r²SCAN predicts that ordered Hf<sub>0.5</sub>Zr<sub>0.5</sub> (#51) has a G-modulus of 52 GPa and an elastic modulus (E) of 132 GPa. r2SCAN+rVV10 predicts that 1L PtS<sub>2</sub>/TiS<sub>2</sub> has a work of adhesion W<sub>adh</sub> for rigid separation of 0.276 J/m2, an interface distance d of 3.19 Å, a contact work function of 5.98 eV and a vacuum level (VL) shift due to the added sheet of -0.141 eV. r2SCAN+rVV10 predicts that a cubic CoSi<sub>2</sub>(111)/rhombohedral Bi<sub>2</sub>Te<sub>2</sub>Se(0001) junction has a closest atomic contact across the interface of 2.71 Å and an interfacial dipole energy of 0.820 eV. r2SCAN+rVV10 predicts that a cubic Ir(111)/rhombohedral Bi<sub>2</sub>Te<sub>2</sub>Se(0001) junction (remark: this method failed a lab check: work of separation) has an ideal work of separation (W<sub>sep</sub>) of 1.57 J/m2. r2SCAN+rVV10 gives Fm-3m Cu(100) on Cmc21 Ca3Ti2O7(100), fit 2 (remark: this method failed a lab check: work of separation) an ideal work of separation (W<sub>sep</sub>) of 1.07 J/m2. r2SCAN+rVV10 predicts that a hexagonal Tb(10-10)/triclinic HfZrO<sub>4</sub>(001) [baddeleyite (001)] junction, fit 2 (remark: this method failed a lab check: work of separation) has an ideal work of separation (W<sub>sep</sub>) of 2.38 J/m2. HSE06 with r2SCAN's spin-orbit shift predicts that a MoSi<sub>2</sub>N<sub>4</sub>/BiITe heterobilayer has a calculated E<sub>g</sub>(BiITe) of 1.17 eV and a calculated E<sub>g</sub>(MoSi<sub>2</sub>N<sub>4</sub>) of 2.40 eV. r2SCAN+rVV10 predicts that CuZn(110) on a SrHfO<sub>3</sub>(001) (orthorhombic perovskite type) substrate has an interface spacing of 2.19 Å. r2SCAN+rVV10 with HSE06 band edges gives Fd-3m Si(110) on P-31m SrSb2O6(11-20), fit 2 a barrier height for holes going from Si to SrSb<sub>2</sub>O<sub>6</sub> of 3.89 eV and a barrier height for electrons going from SrSb<sub>2</sub>O<sub>6</sub> to Si of 0.149 eV. r2SCAN+rVV10 predicts that P6/mmm YSi2(10-10) on I4/mmm Ba2SnO4(001) has a closest atomic contact across the interface of 1.93 Å and an interfacial dipole energy of 3.91 eV. r2SCAN+rVV10 gives P-6m2 MoC(10-11) on R-3m Ca2PI(0001) a closest atomic contact across the interface of 2.87 Å and an interfacial dipole energy of 0.402 eV. r²SCAN gives AgAlO2 (P63/mmc) a volumetric mass density of 6.29 g/cc, a signed distance to the hull of all other phases (positive above) of -59 meV atom⁻¹ and an energy of cohesion of 5.22 eV atom⁻¹. r2SCAN+rVV10 gives a hexagonal Be(0001)/rhombohedral Sb<sub>2</sub>Te<sub>2</sub>Se(0001) junction (remark: this method failed a lab check: work of separation) an ideal work of separation (W<sub>sep</sub>) of 0.343 J/m2. r2SCAN+rVV10 with HSE06 band edges gives hexagonal LaSeF(10-10) on a cubic CaS(100) substrate a barrier height for holes going from LaSeF to CaS of -0.155 eV and a barrier height for electrons going from CaS to LaSeF of -1.10 eV. r2SCAN+rVV10 predicts that R-3m LaSb5O12(10-14) on Pn-3m Cu2O(110) has a closest atomic contact across the interface of 1.80 Å. r2SCAN+rVV10 predicts that a cubic LuNiSb(110)/tetragonal CuInS<sub>2</sub>(110) junction has an ideal work of separation (W<sub>sep</sub>) of 1.48 J/m2, a closest atomic contact across the interface of 2.33 Å and an interfacial dipole energy of -1.10 eV.